Computed values

PBE0-D3(BJ)//ωB97X-D3(BJ) predicts that the gas-phase reaction Ru(C2H5)Cp(CO)2 + Si(OH)2(OSiH3)2 → Ru(OSi(OH)(OSiH3)2)Cp(CO)2 + C2H6 (second reactant: a molecular model of a geminal silanol; surface modeled: silica) (remark: not checked against measurements) has a ΔrH(298 K) of -18.3 kJ mol⁻¹.